Computed values

At the ωB97M-V//ωB97X-D3(BJ) level, the gas-phase protolysis Mo(CH2CHCH2)Cp(CO)2 + HN(CH3)2 → Mo(N(CH3)2)Cp(CO)2 + CH3CHCH2 shows an Eckart tunneling correction factor for the highest transition state at 100 °C of 2.2, an Eckart tunneling correction factor for the highest transition state at 200 °C of 1.6, an Eckart tunneling correction factor for the highest transition state at 300 °C of 1.4 and an Eckart tunneling correction factor for the highest transition state at 400 °C of 1.3.
At the r2SCAN ΔSCF on r2SCAN+rVV10 geometries level, a Zr atom (in C6H18N3O3Zr; bonded to 3 N, and to 2 O of the surface) of the adsorbed product of the step O-Zr(NMe2)3* + O3 → O-Zr(NMe2)2(NMeCH2-OOOH)* (earlier: Zr(NMe2)4 binds at O-H and loses NMe2 as HNMe2) on OH-terminated α-cristobalite SiO2(101) bearing 4.9 single Si–OH groups per square nanometer (coverage 0.61 per nm²) (remark: not checked against measurements; the product may have lower forms; less sure for a transition metal in a compound) shows a ΔEB(Zr 3d5/2) vs. Zr bonded to 4 N in the free Zr(NMe2)4 molecule of 1.23 eV, an initial-state part of the Zr 3d5/2 shift (relative to Zr bonded to 4 N in gaseous Zr(NMe2)4) of 1.64 eV and a final-state (screening) part of the Zr 3d5/2 shift (relative to Zr bonded to 4 N in gaseous Zr(NMe2)4) of -0.41 eV.
At the LAK on r2SCAN geometries level, an O atom (bonded to 1 In and 3 Ga; 3.43 Å from the defect) at an O vacancy (charge +2; the missing O was bonded to 1 In and 2 Ga; nearest metals Ga at 2.0 Å, Ga at 2.3 Å, In at 2.5 Å, Ga at 2.9 Å and Ga at 3.1 Å) in amorphous oxide of In and Ga in the atomic ratio 1:2 (remark: such values missed their lab check; a learned potential made the glass) shows a ¹⁷O C_Q of -2.72 MHz.
According to PBEsol ΔSCF on r2SCAN+rVV10 geometries, a Zr atom (bonded to 3 N and 5 C, and to As of the surface) of intact adsorbed ZrCp(NMe2)3 on pristine GaAs (110) facet (coverage 0.74 per nm²) (remark: not checked against measurements; less sure for a transition metal in a compound) has a Zr 3d5/2 core-level binding-energy shift relative to Zr bonded to 3 N and 5 C in gaseous ZrCp(NMe2)3 of 0.38 eV.